First-principles data

| Compound | Case | Method | Remark | Result |
|---|---|---|---|---|
| NiAl(110)/CdSiAs2(110) stack | - | r²SCAN+rVV10 with HSE06 band edges | this method failed a lab check: a barrier's change between two metals on one substrate | barrier height ΦBn 0.58 eV; barrier height ΦBp 0.87 eV |
| B_Si substitutional impurity at the Pt2Si(001)∥Si(001) interface | sheet concentration of 1.69×10¹⁴ atoms/cm² | DFT-HSE06 | an idealized interface; the same calculation in r2SCAN failed its lab check | n-type Schottky barrier ΦBn 1.00 eV; hole barrier height 0.15 eV |
| Ti2GaN(0001)/LaNbO4(010) stack | - | r²SCAN+rVV10 with HSE06 band edges | this method failed a lab check: a barrier's change between two metals on one substrate | barrier height ΦBn 0.87 eV; barrier height ΦBp 4.39 eV |
| NiGa contact to CdZnTe2(001) | - | r²SCAN with HSE06 band edges | this method failed a lab check: a barrier's change between two contacts on one III–V crystal; this method failed a lab check: a barrier's change between two nitrides or other such compounds on Si or Ge | barrier height ΦBn 0.71 eV; barrier height ΦBp 0.77 eV |
| Te substituting for Si at the NiSi(101)/Si(111) interface | sheet concentration of 1.95×10¹⁴ atoms/cm² | DFT-HSE06 | an idealized interface; the same calculation in r2SCAN failed its lab check | n-type Schottky barrier ΦBn 0.45 eV; hole barrier height 0.71 eV |
| V3B2(100)/trigonal GeO2(10-10) stack | - | r²SCAN+rVV10 with HSE06 band edges | this method failed a lab check: a barrier's change between two metals on one substrate | barrier height ΦBn 0.89 eV; barrier height ΦBp 4.54 eV |
| Pm-3m Ti3AlN(100) on Pm-3m LaAlO3(110) | - | r²SCAN+rVV10 with HSE06 band edges | this method failed a lab check: a barrier's change between two metals on one substrate | barrier height ΦBn 0.68 eV; barrier height ΦBp 4.18 eV |
| Pt3Sn(111)/single-layer HfS2 contact | - | r²SCAN+rVV10 with HSE06 band edges | this method failed a lab check: a barrier's change between two contacts, against spectra | barrier height ΦBn 0.467 eV; barrier height ΦBp 1.586 eV |